First-principles data

harmonic transition-state theory on optB88-vdW//rev-vdW-DF2 predicts that the reaction Ni(CH2CHCH2)(Cp)* → Ni(CH2CHCH2)* + (Cp)* on Ni/Si-terminated NiSi(111) precovered with 3.5 CH3 per nm² (slab area 1.16 × 10⁻¹⁴ cm² per cell) (remark: the same calculation in rev-vdW-DF2 missed its lab check on clean surfaces' barriers; the layer rearranges into a higher form than its reference, and a lower one may exist; the barrier may be far too high, as the path may not begin at the reactant's lowest pose; may be too fast, as any rise to the separated fragments isn't counted) has a log10(k_1/s⁻¹), forward step, T = 200 °C of 5.1, a log10(k_1/s⁻¹), forward step, T = 300 °C of 6.4 and a log10(k_1/s⁻¹), forward step, T = 400 °C of 7.3.